HSE06-D3//r²SCAN+rVV10 predicts that SiHCl3 on the 2×1 reconstructed Si(100) surface terminated by one F per dimer atom (molecularly adsorbed at 0.85 per nm²) (remark: not checked against measurements; at best metastable, as a reacted form is lower in r2SCAN+rVV10) has an energy of adsorption, negative when adsorption is favorable of -0.34 eV.

rev-vdW-DF2//r²SCAN+rVV10 predicts that H2 on an a-HfO2 surface with an OH density of 6.7 nm⁻² (molecularly adsorbed at 0.84 per nm²) (remark: not checked against measurements; one small patch, and a learned potential made the glass) has an energy of adsorption, negative when adsorption is favorable of -0.10 eV.

r²SCAN+rVV10 predicts that Ta(NtBu)(NEtMe)3 adsorbed on α-cristobalite SiO2(101) with 4.9 single silanols per nm² (molecularly adsorbed at 0.61 per nm²) (remark: this method missed its lab check) has an energy of adsorption, negative when adsorption is favorable of -1.15 eV.

rev-vdW-DF2 gives MoF6 on Si/Mo(110) at an Si precoverage of 10.7 atoms/nm² (periodic surface cell of 1.12 square nanometres) (remark: this method missed its lab check on clean surfaces; the surface itself rearranges) an Ead (negative = bound) of -1.89 eV and a weakening of adsorption relative to the clean surface (positive if weaker) of 0.70 eV.

r²SCAN+rVV10 gives acetic acid adsorbed on bare Ti(0001) (coverage 0.84 per nm², intact) (remark: this method missed its lab check; the slab's magnetism is unchecked; the slab's magnetism is probably much exaggerated; at best metastable, as a reacted form is lower in r2SCAN+rVV10) an energy of adsorption, negative when adsorption is favorable of -2.75 eV.

r²SCAN+rVV10//rev-vdW-DF2 predicts that Si3H8 adsorbed on Ru/Si-terminated CsCl-type RuSi(110) (remark: the same calculation in rev-vdW-DF2 missed its lab check; an adsorbate has partly split) has an Ead (negative = bound) of -4.24 eV and a formation energy ΔEf with respect to gaseous SiH4 and H2 of -4.05 eV.

rev-vdW-DF2 predicts that O3 adsorbed on Ru(10-15) (remark: this method missed its lab check; some starts fell apart, so it may be short-lived) has an Ead (negative = bound) of -4.00 eV and a formation energy ΔEf with respect to gaseous H2O and H2 of 4.58 eV.

rev-vdW-DF2//r²SCAN+rVV10 gives EtOH adsorbed on bare β-Si3N4(0001) (molecularly adsorbed at 0.67 per nm²) (remark: not checked against measurements; the surface is metastable, as it has a lower form; at best metastable, as a reacted form is lower in r2SCAN+rVV10) an energy of adsorption, negative when adsorption is favorable of -0.39 eV.